Compound	Space group	Case	Method	Remark	Result	experiment
TlCuO2	P6_3/mmc	-	PBEsol	-	electronic density of states near the Fermi level (within about 0.2 eV) 0.678 states/eV per atom	-
VFeIrNi	Pmmm	(001) plane strained biaxially by +1%	PBEsol	doubtful	electronic density of states near the Fermi level (within about 0.2 eV) 0.589 states/eV per atom; mean Fermi speed 3.224 10⁵ m/s; spin polarisation in the vicinity of the Fermi level -49.01 %; maximum site-projected spin moment 2.138 μ_B; strain energy Es 2.475 meV atom⁻¹; ⟨σ∥⟩ (tension positive) 3.446 GPa	-
rutile NbO2	P42/mnm	-	optB86b-vdW	-	electronic density of states near the Fermi level (within about 0.2 eV) 0.491 states/eV per atom	-
LaPdAuSn2	P4/nmm	+1.5% uniaxial strain along [110], other dimensions held	vdW-DF-C09	-	electronic density of states near the Fermi level (within about 0.2 eV) 0.413 states/eV per atom; strain energy Es 2.038 meV atom⁻¹; applied uniaxial stress (σ > 0 for tension) 1.847 GPa	-
Ta2W3Al2	R-3m	-	r2SCAN	-	electronic density of states near the Fermi level (within about 0.2 eV) 0.600 states/eV per atom; GH 44.69 GPa; Young's modulus (Voigt–Reuss–Hill average) 125.4 GPa; second-order elastic constant C11 345.2 GPa; second-order elastic constant C12 170.1 GPa; second-order elastic constant C13 111.4 GPa	-
Co3Au7	C2/m	-	r2SCAN-L	-	electronic density of states near the Fermi level (within about 0.2 eV) 0.558 states/eV per atom; spin polarisation in the vicinity of the Fermi level -51.98 %; maximum site-projected spin moment 1.869 μ_B	-
CaTiRhP2	I-4m2	on the lattice of CaMnRhP2	PBEsol	-	electronic density of states near the Fermi level (within about 0.2 eV) 0.895 states/eV per atom	-
NiCuGaAl	F-43m	-	N12	-	electronic density of states near the Fermi level (within about 0.2 eV) 0.219 states/eV per atom; mean Fermi speed 10.98 10⁵ m/s	-
CoFe	C2/m	-	mBEEF	-	electronic density of states near the Fermi level (within about 0.2 eV) 0.984 states/eV per atom; mean Fermi speed 2.674 10⁵ m/s; spin polarisation in the vicinity of the Fermi level -73.64 %; maximum site-projected spin moment 2.623 μ_B	Fe0.5Co0.5 (B2, Pm-3m): ordered moment 3 μB (for Fe, ordered alloy, approximate value, polarised neutron diffraction)
NbMoS4	R3m	-	HISS	-	electronic density of states near the Fermi level (within about 0.2 eV) 0.354 states/eV per atom	-
ScTiPd6	P4/mmm	(001) plane strained biaxially by +2%	HSE06	doubtful	electronic density of states near the Fermi level (within about 0.2 eV) 0.198 states/eV per atom	-
Pd7PbP2	I4/mmm	(001) plane strained biaxially by +2.4%	LDA	doubtful	electronic density of states near the Fermi level (within about 0.2 eV) 0.521 states/eV per atom	-
VCo2Ge	Fm-3m	-	HSE12s	-	electronic density of states near the Fermi level (within about 0.2 eV) 0.426 states/eV per atom; spin polarisation in the vicinity of the Fermi level -43.74 %; maximum site-projected spin moment 1.903 μ_B	-
RuPd5	C2/m	-0.8% uniaxial strain along [100]	r2SCAN	-	electronic density of states near the Fermi level (within about 0.2 eV) 1.530 states/eV per atom; strain energy Es 0.611 meV atom⁻¹; applied uniaxial stress (σ > 0 for tension) -1.701 GPa	-
perovskite SrVO3	-	under +2.25% shear between [110] and [001]	revTPSS	-	electronic density of states near the Fermi level (within about 0.2 eV) 0.331 states/eV per atom	-
SnMo2S3Se3	P3m1	-	LDA	-	electronic density of states near the Fermi level (within about 0.2 eV) 0.163 states/eV per atom	-
Ti6Ge2Pt	P-62m	-	HISS+SOC	-	electronic density of states near the Fermi level (within about 0.2 eV) 0.607 states/eV per atom	-
Rh3AgCu2Al2	Pmmm	-	r2SCAN	-	electronic density of states near the Fermi level (within about 0.2 eV) 0.348 states/eV per atom	-
Al5NAs2Bi2	R3m	-	HSE06	-	electronic density of states near the Fermi level (within about 0.2 eV) 0.120 states/eV per atom	-
TaPt8	I4/mmm	-	r2SCAN	-	electronic density of states near the Fermi level (within about 0.2 eV) 0.835 states/eV per atom	-
P	R-3m	input structure in space group C2/m	r2SCAN+D4	-	electronic density of states near the Fermi level (within about 0.2 eV) 0.125 states/eV per atom; energy relative to the R-3m phase 0.00 meV atom⁻¹	-
LuNiGa5	P4/mmm	(001) plane strained biaxially by +4.5%	HSE06	-	electronic density of states near the Fermi level (within about 0.2 eV) 0.343 states/eV per atom; strain energy Es 34.89 meV atom⁻¹; ⟨σ∥⟩ (tension positive) 6.668 GPa	-
WV2C	Cmcm	-	AM05	-	electronic density of states near the Fermi level (within about 0.2 eV) 0.484 states/eV per atom	-
FeMoF6	R-3	on the lattice of CuMoF6	PBEsol	-	electronic density of states near the Fermi level (within about 0.2 eV) 1.563 states/eV per atom; spin polarisation in the vicinity of the Fermi level 5.86 %; maximum site-projected spin moment 3.746 μ_B	-